Crystal  Symmetry  Case  Functional  Remark  Result  experiment
IrSi (iridium monosilicide)  Pnma, No. 62  freestanding 1.25 nm (101) film, 18 atomic layers thick, Ir surface and Si subsurface layers on each side, 0.21 Å apart before relaxation  RPBE on rescaled r2SCAN geometries  functionals differ widely on its moments  max. site magnetic moment 0.00 Bohr magnetons  -
reaction (CH3)2NNH2* → N(CH3)2* + NH2* on Rh(111) precovered with 2.5 Me-amd per nm²  -  1.57 nm² cell, Me-amd: N,N'-dimethylacetamidinate  r2SCAN+rVV10//rev-vdW-DF2  the same calculation in rev-vdW-DF2 missed its lab check on clean surfaces' barriers; the slab's lower magnetic state isn't used  reaction barrier measured from the adsorbed reactant 0.45 eV  -
reaction Al(acac)* → Al* + acac* on Al/Cu-terminated θ-CuAl2(101)  -  acac: acetylacetonate  RPBE//rev-vdW-DF2  this method puts whole depositions too far uphill  reaction energy relative to isolated adsorbed species, without coadsorbate interactions -0.15 eV  -
baddeleyite (zirconium oxide)  -  Ta(Zr)–Y(Zr), charge +1, spin 1/2, about C1 symmetry, nucleus: Zr with 7 O at 2.03 to 2.34 Å, 2.17 Å from the atom with the most spin  PBEsol on HSE06 geometries  the isotropic part lacks core polarization  b(⁹¹Zr) (axial hf coupling, A∥ = a + 2b) 0.31 MHz  -
Pt(111) with no preadsorbed species  -  band of the Ru-O stretch of O bonded to Ru (one mode per cell) at the reacting site after the step RuO4 → RuO3* + O*, simulation cell of 1.1 nm²  r2SCAN+rVV10  not checked against measurements; the product may have lower forms  IIR per cell (E ⊥ surface) 71 km/mol  -
rutile cell of 16 TiO2 formula units in which 2 Sc and 1 Mo occupy Ti sites  -  most stable configuration found, fully relaxed cell, monoclinic Cm, parent rutile axes with a ≤ b, monodomain, constant strain, T = 0 K  PBEsol  the same calculation in r2SCAN+rVV10 missed its lab check; the rutile cell can't hold a distortion that may lower it; functionals give different space groups; the cell is polar, so this may be a frozen ferroelectric's response; undoped rutile TiO2 comes out much too soft  differential permittivity along c averaged over fields from −1 to +1 MV/cm 326; P_ind along c (E = 1 MV/cm) 28.77 μC cm⁻²; Wst (1 MV/cm, E ∥ c) 8.09 J/cm³  -
amorphous mixed oxide of indium, gallium and zinc in the atomic proportions 1:4:1  -  O atom (bonded to 1 In, 1 Ga and 1 Zn; 3.51 Å from the defect) at an O vacancy (charge +2; the missing O was bonded to 2 Ga and 1 Zn; nearest metals Ga at 2.0 Å, Ga at 2.3 Å, Ga at 2.6 Å, Zn at 2.7 Å and In at 3.4 Å)  HSE06 on r2SCAN geometries  such values missed their lab check; a learned potential made the glass; includes a lasting rearrangement of the glass  nuclear quadrupole coupling constant C_Q of ¹⁷O -3.58 MHz  -
bare C54-TiSi2(001)  -  recoil ejection of Ti from the surface, kick along the outward normal to the Ti atom, which has 2 Ti-Ti and 8 Ti-Si bonds to the surface and lies 0.07 Å below the highest atom, 1.57 nm² cell at 0 K  r2SCAN molecular dynamics  not checked against measurements; the free atom's calculated spin isn't the real one's  recoil ejection threshold 6.94 eV; recoil-threshold to frozen-atom-removal energy ratio 1.06  -
InF3 (bulk)  R-3c  etch reaction InF3(s) + 2 iPrOH(g) → InF(OiPr)2(g) + 2 HF(g)  rev-vdW-DF2//r2SCAN+rVV10  only r2SCAN+rVV10 has a lab check's verdict  overall energy of reaction per atom etched 3.30 eV  -
Co (cobalt metal)  P63/mmc, No. 194  (20-21) surface plane, unreconstructed stepped surface, (10-11) terraces with closely spaced top two planes, PBEsol minimum-energy edge termination with 8-fold coordinated Co as its least coordinated atom  PBEsol  not checked against measurements  E_surf 2.85 J m-2  Co (Fm-3m): mean surface energy = 2.282 J/m² (high temperature, near melting point)
HI adsorbed on Al-terminated Ni2Al3(10-11)  -  -  r2SCAN+rVV10//rev-vdW-DF2  the same calculation in rev-vdW-DF2 missed its lab check; some starts fell apart, so it may be short-lived  surface binding energy of the adsorbate, Eb (negative if bound) -0.40 eV  -
the gas-phase reaction Hf(OMe)3(OEt) → Hf(OMe)3 + OEt  -  -  a collision-limit estimate on PBE0-D3(BJ)  not checked against measurements  log₁₀ of the upper-bound high-pressure-limit rate coefficient in s⁻¹ at 200 °C -31.1; log₁₀ of the upper-bound high-pressure-limit rate coefficient in s⁻¹ at 300 °C -22.1; log₁₀ of the upper-bound high-pressure-limit rate coefficient in s⁻¹ at 400 °C -15.8  -
indium gallium oxide (amorphous, 1 In per 1 Ga)  -  O atom (neighbours Ga at 1.88 Å (which has 4 O), In at 2.09 Å (6 O), In at 2.21 Å (4 O); 2.35 Å from the defect) at an O vacancy with one H 2.1 Å away (charge -1; as H on metal; the missing O was bonded to 1 In and 2 Ga; the metals nearest to the vacant site are Ga at 1.4 Å, In at 1.7 Å, Ga at 2.5 Å, Ga at 3.4 Å and Ga at 3.4 Å)  r2SCAN ΔSCF  not checked against measurements; a learned potential made the glass; the structure isn't a minimum in HSE06; metals trap two of the electrons, and in HSE06 such forms are almost never as stable as charge +1; without the cell's charged background, about 0.2 eV higher per unit of positive charge  oxygen 1s core-level binding energy minus its mean value in the film without defects -0.92 eV  -
lone W adatom on the Pt-alloyed Cu(100) surface, with Pt in 25% of top-layer sites  -  -  r2SCAN+rVV10  this method missed its lab check on metal adatoms; a lower site may have been missed; functionals disagree on its spin; the added element's arrangement is assumed; one such structure, met by chance  adsorption energy from the isolated gas-phase atom, surface-incorporated or rearranged configuration -5.531 eV  -
chlorine-passivated (2×1) reconstruction of the germanium (001) surface, outside the reaction site  -  reaction SiH3Cl(g) → SiH3* + Cl* (dissociative adsorption) at the two atoms of one dimer (bare Ge and bare Ge), surface supercell of 2.56 nm²  transition-state theory on HSE06-D3(BJ)//r2SCAN+rVV10  r2SCAN+rVV10 missed its lab check on barriers  log10 of the gas-surface reaction rate in s⁻¹ per free site at a reactant gas pressure of 1 Torr and 300 °C 3.1; log10 of the gas-surface reaction rate in s⁻¹ per free site at a reactant gas pressure of 1 Torr and 400 °C 2.9; log10 of the gas-surface reaction rate in s⁻¹ per free site at a reactant gas pressure of 1 Torr and 500 °C 2.8; log10 k_ads→TS (k in s⁻¹) at 300 °C 6.9; log10 k_ads→TS (k in s⁻¹) at 400 °C 7.6; log10 k_ads→TS (k in s⁻¹) at 500 °C 8.2  -
a Si dangling bond (backed by three N) near the interface of Si3N4 on the polar faces of Al0.25Ga0.75N  -  1.0 Å into the amorphous Si3N4 from interface 2, the N face, (000-1), of Al0.25Ga0.75N against Si3N4, total charge 0, reaction: Si-H + H′2 → Si-H′ + HH′  r2SCAN + harmonic transition-state theory  one path at one site in one model; only H's modes are counted; no tunnelling; not checked against measurements  hydrogen-to-deuterium isotope effect on the forward reaction rate at 125 °C 2.8; hydrogen-to-deuterium isotope effect on the forward reaction rate at 400 °C 2.3; reverse H/D kinetic isotope effect at 125 °C 2.3; reverse H/D kinetic isotope effect at 400 °C 2.1  -
β-Si3N4(0001) functionalized with NH2 at 6.0/nm² and NH at 6.0/nm²  -  band of the antisymmetric N-H stretch of weakly hydrogen-bonded NH2 bonded to Si (one mode per cell) at the reacting site after the step N-H* + RuCp2 → N-Ru(C5H5)* + CpH, simulation cell of 1.5 nm²  r2SCAN+rVV10  such values missed their lab check in r2SCAN+rVV10; the product may have lower forms; rough for a hydrogen-bonded group  ν_anh (Morse estimate) 3432 cm⁻¹  -
an antiparallel bilayer of GaSe-type AlSe on PtSe2 in AbC AccA stacking  -  sites lettered from the bottom, anions in capitals, strained to a common lattice  rev-vdW-DF2  not checked against measurements  VBM energy with the top-side vacuum level set to zero -5.441 eV; conduction band edge Ec relative to the vacuum level on the upper side -4.271 eV  -
C2H4 adsorbed on chlorinated monoclinic HfO2(-111), with 2.3 terminal Cl and 6.9 bridging Cl per nm²  -  coverage 0.76 per nm², intact  r2SCAN+rVV10  -  closest nonbonded contact between adsorbate C and surface Cl 3.30 Å; largest adsorption-induced change in C-C bond length 0.001 Å; largest C-H bond length change upon adsorption 0.001 Å  -
amorphous mixed oxide of indium, gallium and zinc in the atomic proportions 1:1:2  -  O atom (neighbours Zn at 1.92 Å (which has 4 O), Zn at 1.96 Å (3 O), Zn at 1.98 Å (3 O), In at 2.20 Å (5 O); 2.82 Å from the defect) at an O vacancy holding two H (charge 0; as two H on metals; the missing O was bonded to 1 Ga and 2 Zn; nearest metals Ga at 1.9 Å, Zn at 1.9 Å, Zn at 2.1 Å, Zn at 3.1 Å and Ga at 3.3 Å)  LAK ΔSCF on r2SCAN geometries  not checked against measurements; a learned potential made the glass  oxygen 1s core-level binding energy minus its mean value in the film without defects 0.14 eV  -
V_As–2H complex near the Al2O3/As-terminated In0.5Ga0.5As(001) interface  -  interface 1 (Al2O3 on the upper As-terminated In0.5Ga0.5As(001) face), 1.1 Å into the In0.5Ga0.5As  r²SCAN  one site in one model; this method missed its lab check  Al–H separation at charge state +1 1.586 Å; harmonic Al-H stretch frequency at charge +1 1876 cm⁻¹; anharmonic Al–H stretch-mode frequency at charge state +1 1812 cm⁻¹; harmonic vibrational frequency of the Al-D stretch, charge +1 1350 cm⁻¹; anharmonic Al-D LVM wavenumber, q = +1 1317 cm⁻¹  -
F on O's site in amorphous In-Ga-Zn oxide (In:Ga:Zn = 3:1:1)  -  at an O site originally bonded to Zn at 1.96 Å, Zn at 2.06 Å, In at 2.08 Å, Zn at 2.14 Å  DD-PBE0  a learned potential made the glass; not checked against measurements; one site in one model  Fermi level, counted upwards from the conduction band minimum, at which the ion takes two electrons and parts into a neutral O vacancy and a distant ion (charge +1) 0.57 eV  -
organosilicate glass (SiCOH) with one methyl group to three Si (modelled as Si30C10O55H30)  -  reaction Si-O + CH3OH → Si-OCH3 + H-O of one molecule with one Si-O bond, at one 1.63 Å bond picked for a low transition state, with the attacked Si bonded to 4 O, and the leaving O to 2 Si at an angle of 126° to the bond, at the transition state  r2SCAN+rVV10  the glass is a bond-switching model  net Bader charge of the silicon atom under attack 3.26 e; q_Bader(leaving O) -1.54 e; Bader charge q of the O from the incoming molecule -1.35 e; net Bader charge on the transferring H 0.66 e  -
I-substituted 2H-MoS2 (P63/mmc, 6.25% of the S sublattice, 2.3×10²¹ dopants/cm³)  -  layered bulk crystal, periodic neutral dopants, pristine r2SCAN+rVV10 cell, no SOC  HSE06 on r2SCAN+rVV10 geometries  not checked against measurements  EV(doped) − EV(undoped) with the host cores aligned 0.005 eV; fraction of spectral weight preserved at the valence band edge 93 %; iodine character of the valence band edge 0.4 %  -
NO adsorbed on the Al-terminated NiAl(100) surface  -  -  rev-vdW-DF2  -  shortest N-Al distance (adsorbate N, surface Al) 1.90 Å; shortest O-Al distance (adsorbate O, surface Al) 1.91 Å; intra-adsorbate N–O bond length 1.58 Å  -
the gas-phase abstraction Al(CH3)2Cl + O → Al(CH2)(CH3)Cl + OH  -  -  transition-state theory with Eckart tunneling on r2SCAN-D4//ωB97X-D3(BJ)  in ωB97M-V at 300 °C it's limited by collisions, so only an upper bound; overstated, as the saddle lies below the reactants; the pair may be trapped as a complex  base-10 logarithm of the limiting high-pressure rate constant k∞ in cm³ molecule⁻¹ s⁻¹ at 100 °C -9.2; base-10 logarithm of the limiting high-pressure rate constant k∞ in cm³ molecule⁻¹ s⁻¹ at 200 °C -9.2; base-10 logarithm of the limiting high-pressure rate constant k∞ in cm³ molecule⁻¹ s⁻¹ at 300 °C -9.1; base-10 logarithm of the limiting high-pressure rate constant k∞ in cm³ molecule⁻¹ s⁻¹ at 400 °C -9.1  -
added Au atom in a-Ta4N5  -  initially placed in the largest voids and relaxed, averaged over sites  PBEsol on r2SCAN geometries  the same calculation in r2SCAN missed its lab check; a learned potential made the glass; single hops understate the barrier to diffusion  single-hop diffusion barrier, easiest hop 2.14 eV  -
clean In0.5Ga0.5As(110)  -  C atom (bonded to O and 2 C; one of 2 alike) of intact adsorbed acetylacetone (enol), adsorbed at an areal density of 0.69/nm²  r2SCAN ΔSCF on r2SCAN+rVV10 geometries  not checked against measurements; the alloy is an ordered stand-in  initial-state part of the C 1s shift (relative to C bonded to O and 2 C in gaseous Hacac, C-O 1.25 Å, C-C 1.43 to 1.50 Å) 1.65 eV  -
FeAl (iron monoaluminide)  Pm-3m, No. 221  under [111] uniaxial tensile stress  r²SCAN  a lower, probably false magnetic state was set aside; run without spin, though a magnetic state lies lower at the highest stress; past the first instability in r2SCAN  volumetric strain at a tensile strain of 17.5% 9.9 %; volumetric strain at a tensile strain of 20% 11.0 %; volumetric strain at a tensile strain of 22.5% 12.2 %; volumetric strain at a tensile strain of 25% 13.6 %; volumetric strain at a tensile strain of 27.5% 14.7 %; volumetric strain at a tensile strain of 30% 15.9 %  -
beta-Ga2O3  C2/m  Zr on Ga's site next to a vacancy of O, on the Ga site with 6 O neighbours at a mean 2.00 Å and the O site with 4 Ga neighbours at a mean 2.01 Å, net spin 1 μB at charge +2 and 0 μB at charge +1, in a metastable form at charge +2 and +1  DD-r2SCAN  one charge is never the lowest (negative U); the pair isn't bound at some charges; such barriers missed their lab check, and real ones can be far lower  ΔEb for e⁻ capture (Marcus), initial charge state +2 0.25 eV  -
atomic Ag incorporated interstitially in silicon-rich a-SiN:H ([H] = 13 at.%)  -  q = +2, midgap Fermi level, mean over the most stable site in each supercell  DD-PBE0 on r2SCAN geometries  not checked against measurements; the glass is a bond-switching model; charge or spin leaves the guest in some cells  solution energy with a gas-phase Ag atom as reference 1.12 eV  -
amorphous mixed oxide of indium, gallium and zinc in the atomic proportions 2:1:1  -  O atom (neighbours Ga at 1.83 Å (which has 4 O), Zn at 2.04 Å (4 O), In at 2.13 Å (5 O), Zn at 2.32 Å (4 O); 2.01 Å from the defect) at an O vacancy (charge +2; the missing O was bonded to 1 In, 1 Ga and 2 Zn; nearest metals Zn at 1.9 Å, In at 2.4 Å, Zn at 2.8 Å, Ga at 2.8 Å and Ga at 3.6 Å), 1 eV line broadening, absolute energy scale set by the measured peak of ZnO  r2SCAN with half a core hole  such values missed their lab check; a learned potential made the glass; includes a lasting rearrangement of the glass  oxygen K-edge XAS onset (0.25 Mb cross-section threshold) 532.22 eV; centre of gravity of the oxygen K-edge X-ray absorption spectrum over 528–548 eV 538.70 eV; O K-edge XAS peak position (1st of 3 peaks) 535.5 eV; energy of the 2nd of 3 maxima in the oxygen K-edge X-ray absorption spectrum 537.6 eV; energy of the 3rd of 3 absorption maxima at the oxygen K edge 547.0 eV  -